* missing O atom with 2 H atoms added, near the boundary of amorphous SiO2 on amorphous InGaZnO4, depth in a-SiO2 = 0.3 Å, relative to interface 1: HISS (remark: one site in one model; a nearby site is lower; a lower state of another sort isn't counted; not checked against measurements) binding energy of 2 H relative to free atoms (positive = bound), in charge state +2 before and after 6.51 eV
* missing O atom with 2 H atoms added, near the boundary of amorphous Al2O3 on amorphous InGa3Zn2O8, depth in a-InGa3Zn2O8 = 0.3 Å, relative to interface 1: r²SCAN (remark: one site in one model; includes a wider rearrangement of the stack; a lower structure may be missing; the passivant doesn't stay bonded at the defect; a nearby site is lower; a lower state of another sort isn't counted; an unsure charge correction; its depth differs with its charge; not checked against measurements) −ΔE for the capture of 2 free H atoms, EF at the VBM of a-InGa3Zn2O8 7.63 eV, energy released on binding 2 free H atoms, for EF at mid-gap of amorphous InGa3Zn2O8 5.92 eV
* O vacancy with added 2 H near the interface of Al2O3 on Si(001), 0.2 Å into the amorphous Al2O3 from interface 1, the upper (001) face of Si against Al2O3: HISS (remark: one site in one model; the passivant doesn't stay bonded at the defect; includes a wider rearrangement of the stack; its depth differs with its charge; not checked against measurements) binding energy (positive if bound) relative to 2 free H atoms (Fermi level at the VBM of Si) 5.74 eV
* missing O atom with 2 H atoms added, near the boundary of amorphous Al2O3 on amorphous InGaZnO4, depth in a-InGaZnO4 = 2.4 Å, relative to interface 1: HISS (remark: one site in one model; a nearby site is lower; a lower state of another sort isn't counted; a lower structure may be missing; the passivant doesn't stay bonded at the defect; includes a wider rearrangement of the stack; not checked against measurements) −ΔE for the capture of 2 free H atoms, EF at the VBM of a-InGaZnO4 12.00 eV, energy released on binding 2 free H atoms, for EF at mid-gap of amorphous InGaZnO4 8.45 eV
* missing O atom with 2 H atoms added, near the boundary of amorphous HfO2 on amorphous In2O3, depth in a-HfO2 = 1.0 Å, relative to interface 1: HISS (remark: one site in one model; a lower structure may be missing; the passivant doesn't stay bonded at the defect; not checked against measurements) −ΔE for the capture of 2 free H atoms, EF at the VBM of a-In2O3 11.54 eV, energy released on binding 2 free H atoms, for EF at mid-gap of amorphous In2O3 8.58 eV, E_bind(2 H) referenced to free atoms, positive for binding, at EF = EC of a-In2O3 5.62 eV
* an O vacancy with added 2 H near the interface of amorphous HfO2 on amorphous InGa3Zn2O8, 2.5 Å into the amorphous InGa3Zn2O8 from interface 1: r²SCAN (remark: one site in one model; not checked against measurements) binding energy of 2 H relative to free atoms (positive = bound), in charge state +1 before and after 4.89 eV, binding energy of 2 H relative to free atoms (positive = bound), in charge state 0 before and after 4.22 eV
* missing O atom with 2 H atoms added, near the boundary of amorphous HfO2 on amorphous InGaZn4O7, depth in a-InGaZn4O7 = 0.9 Å, relative to interface 2: r²SCAN (remark: one site in one model; a nearby site is lower; a lower state of another sort isn't counted; a lower structure may be missing; the passivant doesn't stay bonded at the defect; not checked against measurements) −ΔE for the capture of 2 free H atoms, EF at the VBM of a-InGaZn4O7 8.78 eV
* regular C-C bond with added 2 H near the interface of SiO2 on the polar faces of 4H-SiC (model 4), 1.1 Å from the SiO2/4H-SiC(0001) Si-face interface (interface 1), on the 4H-SiC side: HSE (remark: one site in one model; not checked against measurements) binding energy of 2 H relative to free atoms (positive = bound), in charge state -1 before and after 4.42 eV, binding energy of 2 H relative to free atoms (positive = bound), in charge state -2 before and after 5.51 eV
* regular As-As bond with added 2 H near the interface of Al2O3 on As-terminated In0.5Ga0.5As(001), d = 1.2 Å into In0.5Ga0.5As, interface 1: upper As-term. In0.5Ga0.5As(001)/Al2O3: HSE (remark: one site in one model; includes a wider rearrangement of the stack; not checked against measurements) binding energy of 2 H relative to free atoms (positive = bound), in charge state +2 before and after 5.40 eV, binding energy (positive if bound) relative to 2 free H atoms (Fermi level at the VBM of In0.5Ga0.5As) 5.03 eV, binding energy (positive if bound) relative to 2 free H atoms (Fermi level at mid-gap of In0.5Ga0.5As) 4.51 eV
* oxygen vacancy after addition of 2 H in the near-interface region of Al2O3 (amorphous) on In2O3(001) (bixbyite), depth in a-Al2O3 = 1.2 Å, relative to interface 1: r²SCAN (remark: one site in one model; a lower structure may be missing; the passivant doesn't stay bonded at the defect; includes a wider rearrangement of the stack; its depth differs with its charge; not checked against measurements) binding energy (positive if bound) relative to 2 free H atoms (Fermi level at the VBM of bixbyite In2O3) 8.77 eV, binding energy (positive if bound) relative to 2 free H atoms (Fermi level at mid-gap of bixbyite In2O3) 7.10 eV, binding energy (positive if bound) relative to 2 free H atoms (Fermi level at the CBM of bixbyite In2O3) 5.43 eV
* an O vacancy with added 2 H near the interface of amorphous Al2O3 on amorphous InGaZn4O7, 0.7 Å into the amorphous Al2O3 from interface 1: HISS (remark: one site in one model; includes a wider rearrangement of the stack; not checked against measurements) binding energy of 2 H relative to free atoms (positive = bound), in charge state +1 before and after 2.47 eV, binding energy of 2 H relative to free atoms (positive = bound), in charge state 0 before and after 4.86 eV
* missing O atom with 2 H atoms added, near the boundary of amorphous Al2O3 on amorphous In3GaZn2O8, depth in a-Al2O3 = 5.2 Å, relative to interface 1: HSE (remark: one site in one model; a nearby site is lower; a lower state of another sort isn't counted; a lower structure may be missing; the passivant doesn't stay bonded at the defect; not checked against measurements) −ΔE for the capture of 2 free H atoms, EF at the VBM of a-In3GaZn2O8 8.72 eV, energy released on binding 2 free H atoms, for EF at mid-gap of amorphous In3GaZn2O8 6.46 eV